Calculated properties

C₁₆Hf₇N₃₂Sn in C2; r2SCANh; magnetic moment 0.00 μB/atom
BiSmTe₃ in R3m; hybrid DFT (HSE06) (remark: 4f levels left out); computed least direct gap 1.42 eV